When gaseous GaF3(OMe2) (name: (dimethyl ether)trifluorogallium) is calculated with ωB97M-V//ωB97X-D3(BJ), the energy change of the cation on relaxation from the neutral geometry (cation consists of weakly bound fragments) is -1.43 eV.
When gaseous GaHBr (name: bromohydridogallium) is calculated with ωB97M-V//ωB97X-D3(BJ), the positive-ion energy change on relaxing from the neutral's geometry is -1.16 eV and the energy of the optimised anion relative to the vertically formed anion is -0.55 eV.
We ran ωB97M-V//ωB97X-D3(BJ) on gaseous B(vinyl) (name: vinylboron) and found that its positive-ion energy change on relaxing from the neutral's geometry is -0.12 eV and its energy of the optimised anion relative to the vertically formed anion is -0.29 eV.
When gaseous Si(OEt)4 (name: tetraethoxysilane (TEOS)) is calculated with ωB97M-V//ωB97X-D3(BJ), the positive-ion energy change on relaxing from the neutral's geometry is -0.67 eV.